With r²SCAN on r²SCAN+rVV10 geometries, we obtain for a surface Al atom (bonded to 5 O, and to S of the adsorbate; 1.6 Å below the adsorbate-free surface's top heavy atom) beside reacted H2S (split into SH (on Al) and H (on O)) on hydroxylated α-Al2O3(1-102) surface with 4.1 terminal and 4.1 bridging OH groups per nm² (coverage 0.82 per nm²) (remark: other products may be lower) a Bader charge of Al (ground state) of 2.48 e and a Bader charge of Al (with the core hole, counting its charge) of 2.77 e.